Calculated properties

KEr4Ge4 (Pnma) was studied in r2SCAN, where its heat of formation equals -0.68 eV atom⁻¹.
Within rev-vdW-DF2, YC (yttrium monocarbide) (No. 12) is found to have a total magnetic moment per atom of 0.00 μ_B/atom.
Within r2SCAN, ScTi2N (Cmmm) is found to have a total magnetic moment per atom of 0.00 μ_B/atom.
Within r2SCAN with the coupling to phonons, NbSi (No. 63) is found to have a r2SCAN Sommerfeld coefficient of 4.49 mJ/(mol K²).
Within r2SCAN, Mn4ZnAgSe8 (No. 216) (remark: without scattering by electrons or spins; metallic, and in good metals electrons carry most of the heat; the lattice part leaves out scattering by electrons, so may be too high) is found to have a r2SCAN phonon thermal conductivity in the a direction at room temperature from Boltzmann transport theory of 2.31 W/(m K), a κph(300 K) parallel to b from the Peierls–Boltzmann equation at the r²SCAN level of 2.31 W/(m K), a c-axis phonon thermal conductivity κph at room temperature (Boltzmann transport equation, r²SCAN meta-GGA) of 2.31 W/(m K), an isotope-pure κph at room temperature, averaged over directions (BTE, r2SCAN) of 2.33 W/(m K) and a highest principal lattice thermal conductivity (LTC) at room temperature from an r2SCAN phonon BTE calculation of 2.31 W/(m K).
Within r2SCAN, the (112) facet of In8MgLi2 (No. 123) is found to have an E_vac − EF of 3.96 eV.
Within r2SCAN, Lu4Ba3O9 (No. 146) is found to have a high-frequency relative permittivity of 4.03.
Within r2SCAN, CuGaAl4Se8 (P-4) is found to have a density of 4.36 g cm⁻³, a ΔE vs. competing phases of 14 meV atom⁻¹ and an E_coh of 3.82 eV atom⁻¹.
Within r2SCAN, LuNi2O4 (Fd-3m) is found to have a heat of formation of -1.96 eV atom⁻¹.
Within r2SCAN, FeNdGe2 (No. 63) (nonmagnetic calculation) is found to have a density of 7.66 g cm⁻³ and a density of states at the Fermi energy of 0.935 per eV per atom.
Within phonons alone in r2SCAN, at 300 K, Sc6CN2 (No. 12) is found to have an electron MFP at room temperature (r²SCAN, incl. SOC correction if any) of 6.4 nm and a resistivity due to electron-phonon scattering at room temperature of 31.64 μΩ·cm.
KC2O2N5 (No. 14) was studied in r2SCAN, where its heat of formation equals 0.04 eV atom⁻¹.
Within r2SCAN, Fe2NiB (I-4) is found to have a maximum magnetic moment on an individual atom of 2.68 Bohr magnetons, a saturation magnetisation μ_0M_s of 1.67 T, an abs((N_↑ − N_↓)/(N_↑ + N_↓)) at EF of 52 % and a magnetic energy difference ΔE = E_other − EFM (lowest-energy other order) of 78 meV per magnetic atom.
Within r2SCAN+rVV10, BiMnO3 (Pnma) is found to have a ratio of the two largest principal plasma energies (smaller/larger) of 0.95, a solar absorptivity of a planar surface of 74 %, a T_vis (daylight, 10 nm thick film) of 80 %, a plasmonic quality factor −ε1/ε2 at 633 nm of 0.00, a reflectivity at 633 nm of 16 % and a polarization-dependent reflectance difference (633 nm) of 4 points.
Bi3AsTe6 (No. 160) was studied in r2SCAN+rVV10, where its shear modulus μ equals 19 GPa and its E-modulus equals 48 GPa.
Within PBEsol, CuLuAs2 (No. 129) is found to have a phonon-limited resistivity along the most conductive direction at room temperature of 12.56 μΩ·cm, a resistivity anisotropy ρ_max/ρ_min of 6.54, a ρph(77 K) from Ziman's resistivity formula of 2.82 μΩ·cm, a temperature coefficient of resistivity (TCR) due to electron-phonon scattering at room temperature of 0.358 % per K, a Drude relaxation time at room temperature of 9.5 fs and a PBEsol plasma energy of 5.43 eV.
Within r2SCAN, from the Fermi surface, 211 MAX phase AlTi2C is found to have an average unscreened plasma frequency of 3.95 eV.
Within r2SCAN, Pt5MgP (No. 123) is found to have a cell volume per atom of 15.2 Å3/atom.
Within r2SCAN+rVV10, the (310) facet of Zn2HgTe3 (No. 44) is found to have a surface formation energy of 0.44 J/m2.
Within r2SCAN, LaFe4Sb12 (Im-3) is found to have a heat of formation of -0.14 eV atom⁻¹.
SnSr2S4 (No. 62) was studied in Boltzmann equation in r2SCAN, where its wave-like tunneling fraction of the lattice thermal conductivity at room temperature from the Boltzmann transport equation with r2SCAN equals 7.27 %, its κph anisotropy ratio (max/min, 300 K, r2SCAN-BTE) equals 1.81, its κ_lat along the lowest-conductivity axis (T = 300 K, BTE, r²SCAN) equals 1.62 W/(m K), its average phonon broadening relative to mode frequency at room temperature from the BTE with the r2SCAN functional equals 2.17 % and its Tr(κL)/3 (r2SCAN, T = 300 K) equals 2.4 W/(m K).
Cd5Se4S (No. 160) (temperature: 300) was studied in r2SCAN, where its c-axis phonon thermal conductivity κph at room temperature (Boltzmann transport equation, r²SCAN meta-GGA) equals 6.82 W/(m K).
Within r2SCAN, GaInZn2O5 (No. 194) is found to have a highest principal lattice thermal conductivity (LTC) at room temperature from an r2SCAN phonon BTE calculation of 27.35 W/(m K).
The (010) surface of Fe7GaAl4 (Cm) was studied in r2SCAN, where its surface formation energy equals 1.91 J/m2.
Within r2SCAN+rVV10, Ca4SbBr5 (Cmmm) is found to have a heat of formation of -2.01 eV atom⁻¹.
Within r2SCAN, at 0 K, by one route, wurtz-stannite CdCu2SiS4 is found to have a spontaneous polarization Ps of 66.0 μC/cm².
Al3Mg2KSi2O10F2 (No. 5) was studied in HSE06, where its theoretical energy band gap equals 6.93 eV.
Within r2SCAN+rVV10, HgMgTe2 (No. 122) (temperature: 300) is found to have a c-axis phonon thermal conductivity κph at room temperature (Boltzmann transport equation, r²SCAN meta-GGA) of 0.68 W/(m K).
LiYCu2P2 (P-3m1) was studied in r2SCAN, where its total magnetic moment per atom equals 0.00 μ_B/atom.
Gd2EuTe4 (No. 10) was studied in HSE06, where its Λ50 at room temperature (phonon BTE, HSE06) equals 17.4 nm and its relative weight of the four-phonon channel in the scattering of phonons that carry heat, from HSE06-based Boltzmann transport at room temperature equals 8.0 %.
Within r2SCAN, TlCdCe (No. 194) is found to have a total magnetic moment per atom of 0.00 μ_B/atom.
Within r2SCAN, CuMgLa (No. 189) is found to have a superconducting gap variation across the Fermi surface (r2SCAN, SOC-corrected where applicable) of 23 %, an intrinsic London penetration depth from r²SCAN, with any correction for spin-orbit coupling of 81 nm, a coherence length ξ of the defect-free superconductor from r2SCAN, with any correction for spin-orbit interaction of 72 nm, a λep⟨(ħω)²⟩ in r²SCAN, including any correction for spin–orbit coupling of 103 meV² and an ωln of 8.6 meV.